When Sr2LaBiO6 (C2/m) is calculated with r2SCAN, the average volume of strontium atoms by Bader partitioning is 17.9 Å3, the average volume of lanthanum atoms by Bader partitioning is 18.2 Å3, the average volume of bismuth atoms by Bader partitioning is 12.5 Å3 and the average volume of oxygen atoms by Bader partitioning is 15.7 Å3.
We ran r2SCAN on SrPdZnGe2 (I-4m2) and found that its average volume of strontium atoms by Bader partitioning is 18.3 Å3, its average volume of palladium atoms by Bader partitioning is 21.4 Å3, its average volume of zinc atoms by Bader partitioning is 15.6 Å3 and its average volume of germanium atoms by Bader partitioning is 21.8 Å3.
We ran r2SCAN on La6CoGa2 (P-62m) and found that its average volume of lanthanum atoms by Bader partitioning is 28.0 Å3, its average volume of cobalt atoms by Bader partitioning is 22.9 Å3 and its average volume of gallium atoms by Bader partitioning is 32.7 Å3.
We ran r2SCAN+rVV10 on CsPuGeSe3 (P2_1/m) and found that its average volume of cesium atoms by Bader partitioning is 37.8 Å3, its average volume of plutonium atoms by Bader partitioning is 21.5 Å3, its average volume of germanium atoms by Bader partitioning is 20.0 Å3 and its average volume of selenium atoms by Bader partitioning is 37.4 Å3.
When GdH3 (P-3c1) is calculated with r2SCAN, the average volume of gadolinium atoms by Bader partitioning is 15.8 Å3 and the average volume of hydrogen atoms by Bader partitioning is 8.1 Å3.
When CaLaMg (P4/nmm) is calculated with r2SCAN, the average volume of calcium atoms by Bader partitioning is 22.4 Å3, the average volume of lanthanum atoms by Bader partitioning is 35.5 Å3 and the average volume of magnesium atoms by Bader partitioning is 45.3 Å3.
We ran r2SCAN on LaPtSi2 (Cmcm) and found that its average volume of lanthanum atoms by Bader partitioning is 21.1 Å3, its average volume of platinum atoms by Bader partitioning is 24.3 Å3 and its average volume of silicon atoms by Bader partitioning is 16.7 Å3.
When MgInVS4 (Imma) is calculated with r2SCAN, the average volume of magnesium atoms by Bader partitioning is 6.6 Å3, the average volume of indium atoms by Bader partitioning is 14.7 Å3, the average volume of vanadium atoms by Bader partitioning is 10.1 Å3 and the average volume of sulfur atoms by Bader partitioning is 28.7 Å3.
When Dy2Tc2O7 (Fd-3m) is calculated with r2SCAN, the average volume of dysprosium atoms by Bader partitioning is 13.1 Å3, the average volume of technetium atoms by Bader partitioning is 10.9 Å3 and the average volume of oxygen atoms by Bader partitioning is 12.1 Å3.
We ran r2SCAN on ZnH2P2O7 (C2/c) and found that its average volume of zinc atoms by Bader partitioning is 8.8 Å3, its average volume of hydrogen atoms by Bader partitioning is 1.3 Å3, its average volume of phosphorus atoms by Bader partitioning is 2.8 Å3 and its average volume of oxygen atoms by Bader partitioning is 15.0 Å3.
We ran r2SCAN on ZrAgAuZn (F-43m) and found that its average volume of zirconium atoms by Bader partitioning is 13.8 Å3, its average volume of silver atoms by Bader partitioning is 19.2 Å3, its average volume of gold atoms by Bader partitioning is 23.5 Å3 and its average volume of zinc atoms by Bader partitioning is 14.1 Å3.
We ran r2SCAN on Sc3Nb2C4 (C2/m) and found that its average volume of scandium atoms by Bader partitioning is 9.7 Å3, its average volume of niobium atoms by Bader partitioning is 16.4 Å3 and its average volume of carbon atoms by Bader partitioning is 15.1 Å3.
When K3NpZr2S6 (C2/m) is calculated with r2SCAN, the average volume of potassium atoms by Bader partitioning is 20.3 Å3, the average volume of neptunium atoms by Bader partitioning is 20.7 Å3, the average volume of zirconium atoms by Bader partitioning is 14.1 Å3 and the average volume of sulfur atoms by Bader partitioning is 29.8 Å3.
We ran r2SCAN on La2Pd2SiAs (P-6m2) and found that its average volume of lanthanum atoms by Bader partitioning is 21.8 Å3, its average volume of palladium atoms by Bader partitioning is 22.7 Å3, its average volume of silicon atoms by Bader partitioning is 22.5 Å3 and its average volume of arsenic atoms by Bader partitioning is 23.9 Å3.
When WSe2 (C2/m) is calculated with r2SCAN+rVV10, the average volume of tungsten atoms by Bader partitioning is 13.8 Å3 and the average volume of selenium atoms by Bader partitioning is 25.3 Å3.
We ran r2SCAN+rVV10 on C8H11N5O4 (P-1) and found that its average volume of carbon atoms by Bader partitioning is 7.0 Å3, its average volume of hydrogen atoms by Bader partitioning is 4.0 Å3, its average volume of oxygen atoms by Bader partitioning is 17.0 Å3 and its average volume of nitrogen atoms by Bader partitioning is 15.1 Å3.
We ran r2SCAN on Mg2Ag (P-62m) and found that its average volume of magnesium atoms by Bader partitioning is 8.0 Å3 and its average volume of silver atoms by Bader partitioning is 42.7 Å3.
We ran r2SCAN on Ba3Mg2Zn4 (C2/m) and found that its average volume of barium atoms by Bader partitioning is 34.3 Å3, its average volume of magnesium atoms by Bader partitioning is 15.1 Å3 and its average volume of zinc atoms by Bader partitioning is 36.3 Å3.
When RbCeHgTe3 (Cmcm) is calculated with r2SCAN+rVV10, the average volume of rubidium atoms by Bader partitioning is 29.3 Å3, the average volume of cerium atoms by Bader partitioning is 22.5 Å3, the average volume of mercury atoms by Bader partitioning is 27.3 Å3 and the average volume of tellurium atoms by Bader partitioning is 46.6 Å3.
We ran r2SCAN on Ba2LaCu5S6 (C2/m) and found that its average volume of barium atoms by Bader partitioning is 25.8 Å3, its average volume of lanthanum atoms by Bader partitioning is 20.2 Å3, its average volume of copper atoms by Bader partitioning is 13.4 Å3 and its average volume of sulfur atoms by Bader partitioning is 25.6 Å3.
We ran r2SCAN+rVV10 on BaAs3 (P2_1/c) and found that its average volume of barium atoms by Bader partitioning is 28.0 Å3 and its average volume of arsenic atoms by Bader partitioning is 28.7 Å3.
We ran r2SCAN on TlHgO(PO4) (C2/c) and found that its average volume of thallium atoms by Bader partitioning is 15.4 Å3, its average volume of mercury atoms by Bader partitioning is 19.8 Å3, its average volume of phosphorus atoms by Bader partitioning is 2.9 Å3 and its average volume of oxygen atoms by Bader partitioning is 14.5 Å3.
We ran r2SCAN on YRh2Pt (R-3m) and found that its average volume of yttrium atoms by Bader partitioning is 14.6 Å3, its average volume of rhodium atoms by Bader partitioning is 17.8 Å3 and its average volume of platinum atoms by Bader partitioning is 19.7 Å3.
When Ba2ScPaS6 (P2_1/c) is calculated with r2SCAN+rVV10, the average volume of barium atoms by Bader partitioning is 26.9 Å3, the average volume of scandium atoms by Bader partitioning is 10.0 Å3, the average volume of protactinium atoms by Bader partitioning is 18.2 Å3 and the average volume of sulfur atoms by Bader partitioning is 29.7 Å3.
We ran r2SCAN on Zr3FeAl3Sn2 (P-62m) and found that its average volume of zirconium atoms by Bader partitioning is 16.3 Å3, its average volume of iron atoms by Bader partitioning is 24.2 Å3, its average volume of aluminum atoms by Bader partitioning is 11.7 Å3 and its average volume of tin atoms by Bader partitioning is 31.6 Å3.
When Cu12Au3Zn (P4/mmm) is calculated with r2SCAN, the average volume of copper atoms by Bader partitioning is 11.5 Å3, the average volume of gold atoms by Bader partitioning is 18.0 Å3 and the average volume of zinc atoms by Bader partitioning is 11.8 Å3.
When Cs2S3 (Cmc2_1) is calculated with r2SCAN+rVV10, the average volume of cesium atoms by Bader partitioning is 37.6 Å3 and the average volume of sulfur atoms by Bader partitioning is 30.5 Å3.
We ran r2SCAN+U+rVV10 on TiCl3 (C2/c) and found that its average volume of titanium atoms by Bader partitioning is 9.5 Å3 and its average volume of chlorine atoms by Bader partitioning is 29.0 Å3.
When La2AgSnSe5 (Cmc21) is calculated with r2SCAN+rVV10, the average volume of silver atoms by Bader partitioning is 20.5 Å3, the average volume of lanthanum atoms by Bader partitioning is 22.0 Å3, the average volume of tin atoms by Bader partitioning is 20.6 Å3 and the average volume of selenium atoms by Bader partitioning is 29.0 Å3.
We ran r2SCAN on YAu4Zn3 (R-3m) and found that its average volume of yttrium atoms by Bader partitioning is 15.2 Å3, its average volume of gold atoms by Bader partitioning is 22.9 Å3 and its average volume of zinc atoms by Bader partitioning is 12.4 Å3.
When WPdB (Cmcm) is calculated with r2SCAN, the average volume of tungsten atoms by Bader partitioning is 12.7 Å3, the average volume of palladium atoms by Bader partitioning is 15.4 Å3 and the average volume of boron atoms by Bader partitioning is 7.5 Å3.
When ordered In2Se2.5S0.5 (C2/m) is calculated with r2SCAN+rVV10, the average volume of indium atoms by Bader partitioning is 16.7 Å3, the average volume of selenium atoms by Bader partitioning is 31.9 Å3 and the average volume of sulfur atoms by Bader partitioning is 24.6 Å3.